DFT results

* clean (001) face of HfO2 in the monoclinic phase, surface O atom (bonded to 2 Hf, and to Si of the adsorbate; 0.3 Å above the adsorbate-free surface's top heavy atom) beside reacted Si2Cl6 (split into Cl4Si2 (on O) and 2 × Cl (on Hf)), 0.95 nm⁻² coverage: r2SCAN+rVV10 (remark: the surface is metastable, as it has a lower form; other products may be lower) shortest O–Hf bond length 2.18 Å, maximum bond distance r_max(O–Hf) 2.19 Å, substrate–adsorbate bond distance d(O–Si) 1.65 Å